First-principles data

Crystal, Symmetry, Theory, min. optical phonon freq. at Γ (imag. as negative) [cm⁻¹]
Zr2V3Mn, R-3m, DFT (r2SCAN), 159.0